First-principles data

- tetragonal TiW2Al2 (space group P4/mbm, tetragonal): SCAN E_form -0.05 eV per atom
- rhombohedral CdZr2N (space group R-3m, rhombohedral): PBEsol E_form -1.08 eV per atom
- monoclinic Te3SeO12 (space group P2, monoclinic): r²SCAN E_form -0.73 eV per atom
- monoclinic SbFeO3 (space group Pm, monoclinic): PBEsol (remark: not the ground state) E_form -1.18 eV per atom
- tetragonal Au2ZnGeS4 (space group I-4, tetragonal): LDA E_form -0.32 eV per atom
- SrZn2F6 (space group P-31m): PET-MAD-S 1.6 (machine-learned potential) E_form -3.16 eV per atom
- hexagonal MgZr6Sn (space group P-6m2, hexagonal): PBEsol E_form -0.22 eV per atom
- monoclinic P2Te3 (space group C2/m, monoclinic): LDA (remark: doubtful: it includes the strain energy of another functional's geometry) E_form 0.12 eV per atom
- trigonal NaLiGeF6 (space group P312, trigonal): PET-MAD-S 1.6 (machine-learned potential) E_form -2.97 eV per atom
- tetragonal Al5Y (space group P4/mmm, tetragonal): optB88-vdW (remark: doubtful: it includes the strain energy of another functional's geometry) E_form -0.17 eV per atom
- rhombohedral CsTlPb2Cl6 (space group R3, rhombohedral): LDA (remark: doubtful: it relaxed to a cell whose proportions differ from the given one's by over 8%) E_form -1.55 eV per atom
- trigonal InGa2Al3Sb6 (space group P3m1, trigonal): HSE06 E_form -0.24 eV per atom
- orthorhombic ZnInNO (space group Pmc2_1, orthorhombic): HSE06 E_form -0.68 eV per atom
- hexagonal YN (space group P6_3/mmc, hexagonal): PBEsol E_form -1.76 eV per atom; vs measured: YN (Fm-3m): formation enthalpy -301 kJ/mol (298 K)
- rhombohedral TiHf4 (space group R-3m, rhombohedral): LDA (remark: doubtful) E_form 0.14 eV per atom
- tetragonal Cs2MoOI5 (space group I4mm, tetragonal): r²SCAN (remark: not the ground state) E_form -1.37 eV per atom
- tetragonal Rh4Ni (space group I4/m, tetragonal): PBEsol E_form 0.03 eV per atom
- BaAu3B2 (space group P6/mmm): LDA (remark: doubtful: it includes the strain energy of another functional's geometry) E_form 0.14 eV per atom
- Au3Zn (space group P4/mmm): PET-OMAD-S (machine-learned potential) E_form -0.13 eV per atom
- trigonal Zn6Se5O (space group P31m, trigonal): PBEsol E_form -0.75 eV per atom
- YAlO3 (space group P3m1): GAM E_form -2.50 eV per atom; vs measured: YAlO3 (perovskite, Pnma): formation enthalpy -3.7589 eV/atom (298 K)
- monoclinic Sn2S3Te (space group Pm, monoclinic): rVV10 E_form -0.35 eV per atom
- tetragonal AgAlSiTe4 (space group I-4, tetragonal): PBEsol E_form -0.19 eV per atom
- RbKBaSrCl6 (space group R3): MS-PBEl E_form -2.35 eV per atom